Computed values

- orthorhombic Ba2Cu3O5(010) surface in #71, 5.9-Å-thick slab: r2SCAN surface energy σ 0.91 J m⁻²
- tetragonal AuInTe2(001) surface in #121, 20.7-Å-thick slab: PBEsol surface energy σ 0.09 J m⁻²